antifluorite K2Se (Fm-3m), neutral Se interstitial, 24-atom cell, Se-rich
functional: PET-MAD-S 1.6+D3(BJ) (machine-learned potential)
formation energy: 0.39 eV

AlInN3Sc (P3m1), neutral Al_In defect, supercell size: 24 atoms, reference: pure elements
functional: DFT-LDA
remark: doubtful: it includes the strain energy of another functional's geometry
formation energy: -2.28 eV

ordered Sn0.5Ge0.5O (P4/nmm), neutral Ge_Sn defect, supercell size: 32 atoms, reference: pure elements
functional: PET-OMat-S (machine-learned potential)
remark: doubtful: it includes the strain energy of another functional's geometry
formation energy: 0.34 eV

ordered MgSe0.75Te0.25 (P3m1), neutral Vac_Te defect, supercell size: 32 atoms, reference: pure elements
functional: PET-OMAD-S (machine-learned potential)
formation energy: 2.85 eV

rhombohedral Sb (R-3m), neutral H_i defect, supercell size: 32 atoms, reference: pure elements
functional: vdW-DF
remark: doubtful: it includes the strain energy of another functional's geometry
formation energy: 1.35 eV

O13Pb4Ru4 (I-4m2), neutral Vac_Pb defect, supercell size: 42 atoms, reference: pure elements
functional: r2SCAN meta-GGA
remark: doubtful: it includes the strain energy of another functional's geometry
formation energy: 2.31 eV

ordered Zr0.75Hf0.25O2 (Amm2), neutral Vac_O defect (site 2 of 6), supercell size: 24 atoms, reference: pure elements
functional: MACE-MPA-0 (machine-learned potential)
formation energy: 5.71 eV

Ag2S (Cmcm), neutral Ag_i defect, -1% biaxial (001) strain, 24-atom supercell, S-rich conditions
functional: PBE+D3(BJ)
remark: doubtful: it includes the strain energy of another functional's geometry
formation energy: 0.36 eV

marcasite-type RuAs2 (Pnnm), neutral As vacancy, 24-atom cell, Ru-rich
functional: r2SCAN meta-GGA
formation energy: 2.69 eV

MoNbW (P3m1), neutral Mo_Nb defect, supercell size: 27 atoms, reference: pure elements
functional: r2SCAN meta-GGA
formation energy: 0.09 eV

MoS2Se2W (P3m1), neutral Mo_Se defect (next to 3 Mo), -1.5% biaxial (0001) strain, 24-atom supercell, elemental reference states
functional: rVV10
formation energy: 4.06 eV

alpha-GeTe (R3m), neutral Ge vacancy, 32-atom cell, Te-rich
functional: SevenNet-l3i5 (machine-learned potential)
formation energy: 0.05 eV

moncheite (PtTe2), neutral H_i defect, platinum-rich, 27 atoms/cell
functional: DFT (PBE)
formation energy: 0.83 eV

Al4AsPSb2 (P1), neutral Sb_P defect, supercell size: 32 atoms, reference: pure elements
functional: PET-OMat-S (machine-learned potential)
formation energy: 0.70 eV

C2MoSi (P6_3mc), neutral C_i defect, supercell size: 32 atoms, reference: pure elements
functional: DFT (PBEsol)
formation energy: 2.31 eV

Al2CNTi4 (P-3m1), neutral Vac_C defect, supercell size: 32 atoms, reference: pure elements
functional: PET-OMat-S (machine-learned potential)
formation energy: 2.89 eV